Calculated properties

## polar Pca2_1 HfO2(001) slab between the N faces of two VN(111) electrodes shorted together, 8 cation planes thick, rock-salt VN strained to fit the film, abrupt single-domain model, polarization counted from cubic fluorite, planes counted from the interface that the polarization points away from
r2SCAN+rVV10 results
remark: not checked against measurements; an electrode reconstructed
DOS at the Fermi level in cation layer 7: 0.0013 per eV per cation
DOS at the Fermi level in cation layer 8: 0.027 per eV per cation

## a shorted capacitor of polar (Pca21) Hf0.5Zr0.5O2 (001) between Ti-ended TiN(111) electrodes, 8 cation planes thick, ordered alloy, rock-salt TiN strained to fit the film, abrupt single-domain model, polarization counted from cubic fluorite, polarized from bottom to top, with one O vacancy between cation planes 5 and 6 from the bottom, on a site that is fourfold in the bulk, one per 79 Å², neutral cell, planes counted from the interface that the polarization points away from
r2SCAN+rVV10 results
remark: not checked against measurements; the film became distorted at an interface
DOS at the Fermi level in cation layer 7: 0.063 per eV per cation
DOS at the Fermi level in cation layer 8: 0.33 per eV per cation

## short-circuited Mo(110)/wurtzite Al0.67Sc0.33N(0001)/Mo(110) capacitor, 8 cation planes thick, ordered alloy with zigzag chains of the rarer cation, bcc Mo strained to fit the film, abrupt single-domain model, with 1 N added for each outermost cation at its top interface, polarized toward the top interface, planes counted from the interface that the polarization points away from
r2SCAN+rVV10 results
remark: not checked against measurements
DOS at the Fermi level in cation layer 7: 0.0022 per eV per cation
DOS at the Fermi level in cation layer 8: 0.015 per eV per cation

## short-circuited Mo(110)/wurtzite AlN(0001)/Mo(110) capacitor, 12 cation planes thick, bcc Mo strained to fit the film, abrupt single-domain model, planes counted from the interface that the polarization points away from
r2SCAN+rVV10 results
remark: not checked against measurements
DOS at the Fermi level in cation layer 7: 8.2e-07 per eV per cation
DOS at the Fermi level in cation layer 8: 4.9e-06 per eV per cation
DOS at the Fermi level in cation layer 9: 5.4e-05 per eV per cation
DOS at the Fermi level in cation layer 10: 0.00049 per eV per cation
DOS at the Fermi level in cation layer 11: 0.0040 per eV per cation
DOS at the Fermi level in cation layer 12: 0.024 per eV per cation

## shorted capacitor of wurtzite Al0.67Sc0.33N (0001) on Pt(111) and under Al(111), 8 cation planes thick, ordered alloy with zigzag chains of the rarer cation, fcc Pt and fcc Al strained to fit the film, abrupt single-domain model, polarized away from the top interface, planes counted from the interface that the polarization points away from
r2SCAN+rVV10 results
remark: not checked against measurements; an electrode reconstructed
DOS at the Fermi level in cation layer 7: 0.0093 per eV per cation
DOS at the Fermi level in cation layer 8: 0.019 per eV per cation

## Mo/o-Hf0.5Zr0.5O2/Mo stack in short circuit ((001)-oriented Pca2_1 film, (110)-oriented metal), 8 cation planes thick, ordered alloy, bcc Mo strained to fit the film, abrupt single-domain model, polarization counted from cubic fluorite, polarized from bottom to top, with one O vacancy in the outermost layer at the top interface, one per 79 Å², neutral cell, planes counted from the interface that the polarization points away from
r2SCAN+rVV10 results
remark: not checked against measurements
DOS at the Fermi level in cation layer 7: 0.0088 per eV per cation
DOS at the Fermi level in cation layer 8: 0.18 per eV per cation

## short-circuited Pd(111)/wurtzite Al0.67Sc0.33N(0001)/Pd(111) capacitor, 8 cation planes thick, ordered alloy with zigzag chains of the rarer cation, fcc Pd strained to fit the film, abrupt single-domain model, planes counted from the interface that the polarization points away from
r2SCAN+rVV10 results
remark: not checked against measurements
DOS at the Fermi level in cation layer 7: 0.0095 per eV per cation
DOS at the Fermi level in cation layer 8: 0.016 per eV per cation

## tetragonal (P4mm) PbTiO3(001) sandwiched between short-circuited Pt(001) electrodes, 17 cation planes thick, ending in TiO2, fcc Pt strained to fit the film, abrupt single-domain model, with Zr in place of all the outermost cations at its top interface, polarized away from the top interface, planes counted from the interface that the polarization points away from
r2SCAN+rVV10 results
remark: not checked against measurements
DOS at the Fermi level in cation layer 7: 1.4e-06 per eV per cation
DOS at the Fermi level in cation layer 8: 1.2e-07 per eV per cation
DOS at the Fermi level in cation layer 9: 1.9e-06 per eV per cation
DOS at the Fermi level in cation layer 10: 6.4e-07 per eV per cation
DOS at the Fermi level in cation layer 11: 3.5e-05 per eV per cation
DOS at the Fermi level in cation layer 12: 1.2e-05 per eV per cation